crystal; space group; theory; result
ScTiGe; I4/mmm; DFT-r2SCAN; "density 4.90 g/cm3; signed distance to the hull of all other phases (positive above) 16 meV atom⁻¹; cohesive energy 4.98 eV atom⁻¹; N(EF) 0.52 per eV per atom"
C4N4NiZn; I-4m2, No. 119; DFT-r2SCAN; "density 2.17 g/cm3; signed distance to the hull of all other phases (positive above) 260 meV atom⁻¹; cohesive energy 5.39 eV atom⁻¹"